compound; system; theory; remark; result
fcc Cu(111) / 7 atomic planes of Ta-terminated rock-salt TaN(111) / 4 atomic planes of hcp Ru(0001) / fcc Cu(111) junction; listed from the bottom up, matched at 13:9:12:13 surface cells, strained by up to 1.6%, each crystal's close-packed rows turned from the last one's by 14° then 30° then 16°, the two leads aligned; DFT (PBEsol); "the same calculation in r2SCAN missed its lab check; an idealized interface; a lower structure may exist"; "work of adhesion of the interface between the lower Cu and the TaN layer 4.25 J/m²; work of adhesion (between the TaN and the Ru) 6.08 J/m²; work of adhesion between the Ru and the upper Cu 3.54 J/m²"
supported cluster of 5 silver atoms on bare β-Si3N4(0001); most favorable lying-down configuration; r²SCAN+rVV10; "the surface is metastable, as it has a lower form; the flat form isn't level"; "smallest Ag-Ag separation within the cluster 2.73 angstrom; shortest adsorbate–N(surface) distance 2.18 angstrom; net Bader charge of the cluster 1.07 e; net spin magnetisation of the cluster by Hirshfeld partitioning 0.4 Bohr magnetons; adhesion energy relative to the free cluster frozen in its supported geometry (positive = bound) 9.18 eV"
Cu on In's site near the interface of amorphous Al2O3 on bixbyite In2O3(001); 3.7 Å into the bixbyite In2O3 from interface 1; TASK; "one site in one model; the same calculation in HSE06 missed its lab check"; 0/-1 transition level above the VBM of bixbyite In2O3 1.40 eV
Cu2O(100) with 5.6 bridging OH per 100 Å² (model for the native oxide on copper); "reaction C5H7O2* + H* → Hacac at a full inhibitor layer of acetylacetone (enol) (bound by Hacac + OH* → C5H7O2* + H2O; 2.8 per nm²), 1.43 nm² surface unit cell"; transition-state theory on rev-vdW-DF2//r²SCAN+rVV10; "r2SCAN+rVV10 missed its lab check on layers' densities and losses; the saddle may be that of another motion"; "log10 of net reaction events per site per second at 150 °C, disregarding competing reactions -12.4; log10 of net reaction events per site per second at 250 °C, disregarding competing reactions -6.4; log10 of net reaction events per site per second at 350 °C, disregarding competing reactions -2.5; log10 of net reaction events per site per second at 450 °C, disregarding competing reactions 0.2"
the aqueous cleavage of the Si-H bond of Si(OSiH3)3-H (a cluster model of silicon's native oxide) by NH3; 3 further explicit waters, etchant at 1 mol/L, associative path; PBE0-D3(BJ)/SMD//B3LYP-D4; this method missed its lab check; "maximum Gibbs energy rise from the reactants or any minimum to a later transition state at 25 °C 127.8 kJ mol⁻¹; log10 of the Eyring rate constant per bond (s⁻¹) at 25 °C and 1 M etchant -9.6"
dissociative attachment of a free electron to InI3 (gas phase, products InI2⁻ and I); -; ωB97M-V//ωB97X-D3(BJ); not checked against measurements; thermodynamic threshold energy at 0 K -0.79 eV
gas-phase dissociation AlCl3(SMe2)⁻ (in loosely held pieces) → AlCl2(SMe2)⁻ (as loosely held pieces) + Cl; -; ωB97M-V//ωB97X-D3(BJ); not checked against measurements; energy of dissociation at 0 K 4.61 eV
the gas-phase dissociation ScOCl⁻ → ScCl⁻ + O; -; ωB97M-V//ωB97X-D3(BJ); not checked against measurements; energy of dissociation at 0 K 7.05 eV
CH3N(C)CH2CNCH on Ni(111); -; r²SCAN+rVV10//rev-vdW-DF2; the same calculation in rev-vdW-DF2 missed its lab check; E_form (ref. CH4(g), NH3(g), H2(g)) 7.35 eV
N dangling bond (backed by two Si) near the interface of nitrided SiO2 on Si0.75Ge0.25(110) strained to Si; 0.3 Å into the amorphous SiO2 from interface 2, total charge 0, reaction: N-H → bare N + H in a nearby bond; HISS; "one path at one site in one model; the atom ends bonded to another, not bare; the bonds that change differ from those named; not checked against measurements"; "Ea,rev 2.63 eV; reaction energy 0.80 eV"
4H-SiC; sulfur-for-silicon substitution, Si k-site, spin moment 0 μB at q = 0, 1 μB at q = -1, not the ground-state structure at q = 0 but a metastable one; hybrid DFT (HSE06); such energies were too low in their lab check; "Franck-Condon photoionization energy for electron release from charge -1 0.78 eV; Eem for hole capture at q = -1 (vertical, if radiative) 2.36 eV"
surface reaction Rh(cyclo[C(CHCH3)CHCHCHCH])_ads → Rh_ads + cyclo[C(CHCH3)CHCHCHCH]_ads on Rh(111); -; RPBE//rev-vdW-DF2; this method puts whole depositions too far uphill; reaction energy E_rxn, non-interacting separate adsorbates 0.03 eV
gas-phase dissociative electron attachment e⁻ + P(vinyl)2 → P(vinyl)⁻ (rearranged) + C2H3; -; r²SCAN-D4//ωB97X-D3(BJ); not checked against measurements; thermodynamic threshold energy at 0 K 2.29 eV
amorphous Al2O3 with 7.2 OH/nm²; reaction O-H* + MoOF4 → O-MoOF3* + HF, 1.11 nm² surface unit cell; ωB97M-V//r²SCAN+rVV10; "not checked against measurements; one patch of a glass that a learned potential made; other bonds change too; the slab has a lower form"; "reaction energy from the separated reactants to the adsorbed products -1.65 eV; overall reaction energy, separated reactants to separated products -1.19 eV; E_des of the gaseous product 0.46 eV"
gaseous Sb(CF3)⁺; doublet, cation of: (trifluoromethyl)antimony; ωB97X-D3(BJ); -; "zero-point vibrational energy (ZPVE) 0.352 eV; ω_min (harmonic) 138 cm⁻¹; highest harmonic frequency 1331 cm⁻¹"
m-HfO2; tungsten-for-hafnium substitution, charge +2, atom: Hf with 7 O at 2.03 to 2.21 Å, 3.9 Å from the defect; HSE06 ΔSCF on r²SCAN geometries; "such values missed their lab check, which had only other elements; the frozen core may make Hf's shifts 10 to 20% too large"; Hf 4f core-level shift (CLS) referenced to the ideal bulk crystal 0.56 eV